First-principles data

Crystal; Case; Functional; Remark; Segregation energy from the same sort of site in bulk MoSi2 (negative if bound) (most stable site) [eV]
Mo-site Zn in the (112)[1-10] symmetric tilt GB of MoSi₂ (C11b); boundary loaded with 1.22 solute atoms per nm²; DFT (PBEsol); not checked against measurements; -0.98